Simulation summary

* ligand-exchange pathway from SiHCl3 + Al(CH3)3 to SiCl3CH3 + AlH(CH3)2 in the gas phase: r2SCAN-D4//ωB97X-D3(BJ) (remark: not checked against measurements) activation enthalpy ΔH‡ at 298 K for the singlet pathway from isolated reactants 66.3 kJ mol⁻¹